Computed values

r2SCAN+rVV10 run on orthorhombic AuZrTe5 (space group Cmcm, orthorhombic) finished: signed spin polarisation of the current (majority +, minority −) = 0.0 %, r.m.s. velocity on the Fermi surface = 6.76 10⁵ m/s, ωp,min over all directions = 0.37 eV, resistivity–mean free path product = 41.5 10⁻¹⁶ Ω m², ρλ along the best axis = 18.6 10⁻¹⁶ Ω m², max. plasma freq. = 4.51 eV